Calculated properties

Calculations on polar orthorhombic (Pca21) Hf0.5Zr0.5O2 with Y on 6.25% of the cation sites and Ta on 6.25% of the cation sites (relaxed lattice parameters and positions (zero stress), one Hf14Zr14Y2Ta2O64 SQS, no configurational averaging) with hybrid DFT (HSE06) (remark: not checked against measurements) yield a B_VRH of 209 GPa and a G_H of 110 GPa.
With B2GP-PLYP-D3(BJ)//ωB97X-D3(BJ), we obtain for the gas-phase dissociative ionization e⁻ + TaCl4(OSiMe3) → TaCl3(OSiMe3) + Cl⁺ + 2 e⁻ (remark: not checked against measurements) a thermochemical threshold at 0 K of 16.98 eV.